Computed values

Crystal; Space group; Case; Method; Remark; Result
tetragonal HfSiO4; I41/amd, no. 141; O vacancy complexed with H at an interstitial site (V_O–H_i), charge 0, spin 1/2, about Cs symmetry, nucleus: Hf with 7 O at 2.10 to 2.31 Å and 1 H at 2.33 Å, 3.66 Å from the atom with the most spin; r²SCAN on HSE06 geometries; "hardly checked against measurements for such a metal; this charge is never the stable one; the orbital term is left out, and may be large; the isotropic part lacks core polarization"; "isotropic component of the ¹⁷⁷Hf hyperfine tensor 76.8 MHz; axial part (A∥ − A_iso)/2 of the ¹⁷⁷Hf hyperfine tensor 8.02 MHz"
alpha-quartz SiO2; P3221, no. 154; N incorporated on the O sublattice complexed with H at an interstitial site (N_O–H_i), charge 0, C1 symmetry, atom: the defect's H, with 1 N as neighbours; r2SCAN; -; "highest single-atom vibrational wavenumber with all other atoms frozen 3383 cm^-1; middle principal Einstein frequency of the atom with the rest of the lattice held fixed 1146 cm^-1; single-atom vibrational frequency in the softest direction with all other atoms frozen 397 cm^-1"
amorphous InGaZnO4; -; "O atom (bonded to 2 In and 2 Zn; 3.98 Å from the defect) at interstitial H (charge -1; as a hydroxyl; nearest metals Zn at 2.4 Å, Zn at 2.5 Å, Ga at 2.5 Å, Ga at 2.5 Å and In at 2.8 Å)"; LAK on r²SCAN geometries; "such values missed their lab check; a learned potential made the glass; metals trap two of the electrons, and in HSE06 such forms are almost never as stable as charge +1"; ¹⁷O NMR quadrupolar coupling parameter C_Q 3.22 MHz
chlorinated (-111)-oriented slab of monoclinic HfO2 with 9.2 × 10¹⁴ chlorine atoms per cm²; -; reaction Hf* + 4 Cl* + 4 CH4(g) → Hf vacancy + Hf(CH3)4(g) + 4 HCl(g) at a top Hf atom (originally bonded to 4 O and 3 Cl), 1.31 nm² cell; HSE06-D3(BJ)//r²SCAN+rVV10; "r2SCAN+rVV10 missed its lab check on which materials etch; includes the strain of a crowded layer; may include a rearrangement of the surface"; total reaction energy per atom removed 10.73 eV
Rh(111) (clean surface); -; "surface Rh atom (bonded to 9 Rh, and to F of the adsorbate; 0.1 Å above the adsorbate-free surface's top heavy atom; one of 3 alike) beside intact adsorbed WF6, coverage 1.01 per nm²"; RPBE ΔSCF on r²SCAN+rVV10 geometries; its lab check passed, but had no case like this; "binding energy Eb of the rhodium 3d5/2 level with respect to the Fermi energy after calibration to one experimental line 306.95 eV; XPS chemical shift of Rh 3d5/2 from the substrate component -0.27 eV"
tetragonal (P42/nmc) HfO2 with N on 1.56% of the anion sites and F on 1.56% of the anion sites; -; stress-free, Hf32O62NF cell; r²SCAN+rVV10; not checked against measurements; "shortest axis of the pseudocubic unit cell 5.053 angstrom; middle pseudocubic lattice parameter 5.053 angstrom; longest pseudocubic lattice constant 5.178 angstrom"
gas-phase reaction NiCp2 → NiCp + Cp; -; -; optB88-vdW//PBE0-D3(BJ); not checked against measurements; ΔH_298K of reaction 341.9 kJ mol⁻¹
Mo(110) slab with a p(2×1) array of O adatoms in threefold-coordinated hollows (½ monolayer); -; "Cl atom (in Cl4Ta; bonded to Ta, and to 2 Mo of the surface) of reacted TaCl5 (split into Cl4Ta (on Mo and O) and Cl (on Mo)), coverage 0.89 per nm²"; r²SCAN on r²SCAN+rVV10 geometries; other products may be lower; "ground-state Bader charge of Cl -0.58 e; Bader charge on Cl in the core-hole state, including the charge of the hole -0.04 e; Bader electrons gained by the adsorbate upon core-hole creation (overestimates the charge transfer) 0.61"
non-crystalline Ga-Zn oxide of metal composition Ga:Zn = 5:1; -; "Ga atom (neighbours O at 1.84, 1.84 and 1.85 Å; H at 1.57 Å; nearest metal Ga at 3.08 Å; 1.57 Å from the defect) at interstitial H (charge -1; as H on metal; nearest metals Ga at 1.6 Å, Ga at 2.1 Å, Ga at 3.0 Å, Ga at 3.1 Å and Zn at 3.3 Å)"; HSE06 ΔSCF on r²SCAN geometries; "not checked against measurements; a learned potential made the glass; usually not the lowest form at this charge; includes a lasting rearrangement of the glass; without the cell's charged background, about 0.2 eV higher per unit of positive charge"; Ga 2p core-level shift (CLS) from the mean Ga binding energy in the pristine film 0.17 eV
aqueous complexation reaction [Al(H2O)6]³⁺ + H2PO2⁻ = [Al(H2PO2)(H2O)5]²⁺ + H2O; -; ligand, in any protonation state: hypophosphite; PBE0-D3(BJ)/SMD//B3LYP-D4 with 12 explicit outer waters; "the same calculation in ωB97M-V/SMD missed its lab check; the method's mean absolute error on like measurements is 2.2 log units"; log10 of the association constant at 25 °C 4.5
the reaction CH3OH* → CH2OH* + H* on Al/Sc-terminated Al3Sc(111); -; -; r²SCAN+rVV10//rev-vdW-DF2; the same calculation in rev-vdW-DF2 missed its lab check; "ETS − EIS, with the adsorbed reactant as initial state 1.57 eV; transition-state energy referenced to the vapor-phase reactant 0.59 eV"
bare Ru(0001) slab; -; "reaction AlMe3 → C3H8Al* + H* (by C-H scission; AlMe3 = trimethylaluminium) at a full inhibitor layer of butanethiol (bound by BuSH → C4H9S* + ½ H2; 5.7 per nm²), 1.57 nm² cell, gas at 10 Pa"; transition-state theory on rev-vdW-DF2//r²SCAN+rVV10; "not checked against measurements; a higher saddle may lie on the way; from a constrained structure, not a true saddle; other bonds change too; the inhibitors move aside, over an unknown barrier; the top may be a constrained point on the way into the layer; with estimated vibrations"; lg(k/s⁻¹) for the reaction starting from the adsorbed state, 250 °C -15.4